ordered Hf0.5Zr0.5O2 (space group #4), (4,4) superlattice by HSE06 -> mean distance from Hf to its 7 nearest neighbours 2.156 Å, mean distance from Zr to its 7 nearest neighbours 2.166 Å